Calculated properties

KRhSe2 in R3m, rhombohedral, ε_biax = +1.5% in the (0001) plane by PET-OMAD-S (machine-learned potential) => energy relative to the unstrained cell 3.511 meV/atom, mean in-plane stress, positive in tension 1.704 GPa
foordite tin niobate, [100] axis strained uniaxially by -2.4% by DFT-PBEsol => energy relative to the unstrained cell 3.063 meV/atom, uniaxial stress, positive in tension -3.128 GPa
Ba2Sb in I4/mmm, tetragonal, [110] axis strained uniaxially by -1.5% by DFT-r2SCAN => energy relative to the unstrained cell 1.262 meV/atom, uniaxial stress, positive in tension -0.641 GPa
ordered MgZn0.5Cd0.5PtO4 in Imm2, orthorhombic, [010] axis strained uniaxially by +1% by DFT-r2SCAN => energy relative to the unstrained cell 0.814 meV/atom, uniaxial stress, positive in tension 2.270 GPa
rock-salt GaTe in Fm-3m, +6.75% shear strain between [001] and [110] by DFT-PBEsol (remark: doubtful) => energy relative to the unstrained cell 6.971 meV/atom
V4Ni in C2/m, monoclinic, ε_biax = -3% in the (001) plane by MEAM (force field) => energy relative to the unstrained cell 23.20 meV/atom, mean in-plane stress, positive in tension -9.622 GPa
Ti2W3 in R-3m, rhombohedral, ε_biax = +1% in the (0001) plane by MACE-MPA-0 (machine-learned potential) => energy relative to the unstrained cell 3.102 meV/atom, mean in-plane stress, positive in tension 3.082 GPa
B20 RuGe, ε_biax = +1.5% in the (111) plane by PET-OMat-S (machine-learned potential) => energy relative to the unstrained cell 6.374 meV/atom, mean in-plane stress, positive in tension 4.606 GPa
MgAl2O4 spinel in Fd-3m, +1.6% uniaxial strain along [110], other dimensions held by PET-MAD-S 1.6 (machine-learned potential) => energy relative to the unstrained cell 2.610 meV/atom, uniaxial stress, positive in tension 5.543 GPa
AlB2N3 in Imm2, orthorhombic, [010] axis strained uniaxially by -1.5% by optPBE-vdW => energy relative to the unstrained cell 3.104 meV/atom, uniaxial stress, positive in tension -8.826 GPa
carborundum in P-6m2, hexagonal, [0001] axis strained uniaxially by -1% by r2SCAN+rVV10 => energy relative to the unstrained cell 0.166 meV/atom, uniaxial stress, positive in tension -0.317 GPa
ordered Mg0.6Zn0.4O in R-3m, rhombohedral, ε_biax = -0.8% in the (0001) plane by PET-OMAD-S (machine-learned potential) => energy relative to the unstrained cell 1.501 meV/atom, mean in-plane stress, positive in tension -3.187 GPa
HfSnPtSe6 in R3, rhombohedral, ε_biax = -2.4% in the (0001) plane by r2SCAN+D3(BJ) => energy relative to the unstrained cell 11.25 meV/atom, mean in-plane stress, positive in tension -3.089 GPa
Na2PbI4 in Cmmm, orthorhombic, ε_biax = +1.2% in the (001) plane by DFT (LDA) => energy relative to the unstrained cell 0.878 meV/atom, mean in-plane stress, positive in tension 0.335 GPa
GeSi5C5Sn in P3m1, +1.6% biaxial strain in the (0001) plane, other dimensions held by DFT-PBEsol (remark: doubtful) => energy relative to the unstrained cell 7.662 meV/atom
Al2NP in Pmn21, orthorhombic, ε_biax = +3% in the (001) plane by DFT-PBEsol => energy relative to the unstrained cell 21.68 meV/atom, mean in-plane stress, positive in tension 7.591 GPa